Calculated properties

LDA gives tetragonal W2CoNi [P4/mmm] (remark: not the ground state; doubtful) a formation energy per atom of 0.19 eV atom⁻¹.
RPBE gives monoclinic HfPtP2Cl2 [P2/m] (remark: doubtful: it includes the strain energy of another functional's geometry) a formation energy per atom of -0.38 eV atom⁻¹.
PW91 predicts that tetragonal Ni2SiAl [P4/mmm] (remark: doubtful: it includes the strain energy of another functional's geometry) has a formation energy per atom of -0.50 eV atom⁻¹.
PET-OMAD-S (machine-learned potential) predicts that CuPt-ordered GaAlAs2 [R3m] has a formation energy per atom of -0.19 eV atom⁻¹.
PET-OMat-S (machine-learned potential) predicts that trigonal TaSiC2 [P3m1] has a formation energy per atom of -0.04 eV atom⁻¹.
PET-OMat-S (machine-learned potential) gives orthorhombic CoPd2Ni [Pmm2] a formation energy per atom of 0.03 eV atom⁻¹.
PBEsol+D3(BJ) gives tetragonal SrSnO2 [P4mm] (remark: doubtful: it relaxed to a cell whose proportions differ from the given one's by over 8%) a formation energy per atom of -2.19 eV atom⁻¹.
WC predicts that hexagonal KZnSb [P63mc] (remark: doubtful: it includes the strain energy of another functional's geometry) has a formation energy per atom of -0.28 eV atom⁻¹.
PBE predicts that Ge2Al2S5 [P-3m1] (remark: doubtful: it includes the strain energy of another functional's geometry) has a formation energy per atom of -0.62 eV atom⁻¹.
PET-OMat-S (machine-learned potential) gives orthorhombic In2TeS [Amm2] a formation energy per atom of -0.36 eV atom⁻¹.
LAK gives Ba2InReO6 [Fm-3m] (remark: doubtful: it includes the strain energy of another functional's geometry) a formation energy per atom of -2.48 eV atom⁻¹.
RPBE gives orthorhombic Rb4HCl3 [Imma] (remark: doubtful: it includes the strain energy of another functional's geometry) a formation energy per atom of -1.44 eV atom⁻¹.
r2SCAN predicts that orthorhombic ScTaO4 [Cmc21] has a formation energy per atom of -3.36 eV atom⁻¹.
r²SCAN+D4 predicts that 6H-SiC [P63mc] (started as P63mc (form 1)) (remark: doubtful: it includes the strain energy of another functional's geometry) has a formation energy per atom of -0.38 eV atom⁻¹. In experiments on SiC (P63mc), the formation enthalpy is -65.2 kJ/mol, or -0.338 eV/atom (6H, 298 K).
PBE predicts that trigonal GePbCSn [P3m1] has a formation energy per atom of 0.70 eV atom⁻¹.
PBE predicts that rhombohedral CaZnAsI [R3m] has a formation energy per atom of -0.96 eV atom⁻¹.
PBE gives rhombohedral Hf3Ge3N8 [R3] (remark: doubtful) a formation energy per atom of -0.64 eV atom⁻¹.
MACE-MPA-0 (machine-learned potential) gives Ru4CSi3 [R3] a formation energy per atom of -0.23 eV atom⁻¹.
PET-MAD-S 1.6 (machine-learned potential) gives rhombohedral Pb3Si [R3m] a formation energy per atom of 0.35 eV atom⁻¹.
PBEsol gives Mg3HgSeSTe2 [P3m1] a formation energy per atom of -0.83 eV atom⁻¹.
r2SCAN gives ZnSe (remark: doubtful: it includes the strain energy of another functional's geometry) a formation energy per atom of -0.84 eV atom⁻¹. As measured, ZnSe (F-43m) has a formation enthalpy of -168 kJ/mol (cubic).
PBE predicts that HfSiC2 [P63mc] has a formation energy per atom of -0.05 eV atom⁻¹.
PET-OMat-S (machine-learned potential) predicts that Cd4Pb2S3Se3 [P3m1] has a formation energy per atom of -0.53 eV atom⁻¹.
PBE gives orthorhombic ScVH2 [Pmmm] a formation energy per atom of -0.21 eV atom⁻¹.